Simulation summary

HSE06 gives AuH2Ti2 (space group I4/mmm, no. 139) (remark: without LO-TO splitting) a highest optical phonon frequency at Γ of 1360 cm-1.
MACE-MPA-0 (machine-learned potential) predicts that AsBeCs (space group P-6m2, no. 187) has a formation energy of -0.31 eV atom⁻¹.
r2SCAN+rVV10 predicts that As3SY4 (space group Cmmm, no. 65) has an electronic DOS in a window of about ±0.4 eV centered on the Fermi energy of 0.213 states/eV per atom.
r2SCAN+rVV10+SOC predicts that Al2Cu2Pt (space group Cm, no. 8) has a calculated VBM–CBM gap of 0.00 eV.
HSE06 predicts that As2Au2Y (space group P-3m1, no. 164) has a volume per atom of 21.4 Å^3/atom.
MEAM (force field) predicts that VPt (space group P4/mmm) (+4.5% biaxial strain in the (100) plane, other dimensions held) (remark: without LO-TO splitting) has a highest optical phonon frequency at Γ of 420 cm-1.
r²SCAN gives Al3CuTi2W2 (space group P4mm, no. 99) a volume per atom of 15.1 Å^3/atom.
TASK gives ZrCoAs (space group F-43m) (+1.2% biaxial strain in the (001) plane) a calculated minimum direct band gap of 2.287 eV.
LDA predicts that Sr2SiAl7 (space group P-4m2) has a volume per atom of 21.0 Å^3/atom.
GGA-PBEsol predicts that Cu4InRe (space group F-43m, no. 216) (lattice fixed to that of MnCu4In) has an average nearest-neighbor distance of 2.554 Å and a mean Re-site bond distance (CN = 16) of 2.872 Å.
RS-DDH predicts that MgO6Sr5 (space group C2/m, no. 12) has a calculated VBM–CBM gap of 5.90 eV.
HSE06 predicts that fluorite-type nickel disilicide (-1% equibiaxial strain in (001)) has a calculated VBM–CBM gap of 0.00 eV.
rMS-RPBEl predicts that ordered Sn0.25Si0.75 (space group Pmma, no. 51) (uniaxial [001] strain of -1%) has a volume per atom of 23.5 Å^3/atom.
PET-MAD-S 1.6 (machine-learned potential) gives Ta2W3Mo2 (space group R-3m) a formation energy of -0.11 eV atom⁻¹.
GGA-PBEsol predicts that ScGe2SbSe4S (space group Cm) (remark: doubtful) has an effective mass of electrons of 0.22 m_0.
HSE06 gives Co2IrRuSc2 (space group C2/m, no. 12) a formation energy of -0.62 eV atom⁻¹.
GGA-PBEsol predicts that Pd3IrGeSi3 (space group R3) has a formation energy of -0.46 eV atom⁻¹.
LDA predicts that lithium iodide (space group P-3m1, no. 164) (uniaxial [1-100] strain of +0.5%) has a calculated VBM–CBM gap of 3.92 eV. In experiments on unstrained LiI (Fm-3m), the band gap is 5.9 eV.
GGA-PBEsol predicts that Ga2La3 (space group I4/mmm, no. 139) (remark: without LO-TO splitting) has a highest optical phonon frequency at Γ of 132 cm-1.
r²SCAN gives CuMg3Zn2 (space group Amm2, no. 38) a volume per atom of 17.5 Å^3/atom.
GGA-PBEsol predicts that AlAs4B3 (space group R3m, no. 160) has an electronic DOS in a window of about ±0.2 eV centered on the Fermi energy of 0.085 states/eV per atom.
GGA-PBEsol predicts that Bi2CaO3S (space group Cm, no. 8) has a formation energy of -1.51 eV atom⁻¹.
r2SCAN+D3(BJ)-ATM predicts that RbK2NaBr4 (space group P2/m) (+3% biaxial strain in the (001) plane) has a calculated minimum direct band gap of 4.716 eV.
HSE06 predicts that GaSnY6Zn4 (space group C2/m, no. 12) has a volume per atom of 23.6 Å^3/atom.
r²SCAN gives Cd3Hg2SeTe4 (space group R3m, no. 160) a calculated density of 6.481 g/cm3, an average nearest-neighbor distance of 2.785 Å, a lattice constant a of 4.588 Å, a length of lattice vector c of 55.99 Å and a mean Hg-site bond distance (CN = 4) of 2.831 Å.
GGA-PBEsol gives AuGaHf4 (space group I422, no. 97) an electronic DOS in a window of about ±0.2 eV centered on the Fermi energy of 1.155 states/eV per atom, a VRH shear modulus G of 32.31 GPa, an isotropic Young's modulus in the Voigt–Reuss–Hill (VRH) scheme of 89.78 GPa, an elastic modulus C11 of 178.9 GPa, an elastic modulus C12 of 116.0 GPa and an elastic modulus C13 of 115.0 GPa.
r2SCAN+SOC gives CHfN3V3 (space group Amm2, no. 38) (remark: doubtful: it includes the strain energy of another functional's geometry) a formation energy of -1.17 eV atom⁻¹.
CHGNet 0.3.0 (machine-learned potential) predicts that GeC (space group P-6m2) has a volume per atom of 12.6 Å^3/atom.
GGA-PBEsol gives Al4CO3S (space group Cmc2_1, no. 36) a bulk modulus B of 126 GPa.
MACE-MPA-0 (machine-learned potential) predicts that FeRhCoSi (space group F-43m) (-2% uniaxial strain along [001]) has a volume per atom of 12.2 Å^3/atom.
rev-vdW-DF2 gives GaInLu4N6 (space group P2/m, no. 10) (remark: doubtful: it includes the strain energy of another functional's geometry) a formation energy of -1.33 eV atom⁻¹.
HSE06 gives AgBr6NaPt (space group P312, no. 149) a calculated minimum direct band gap of 2.124 eV.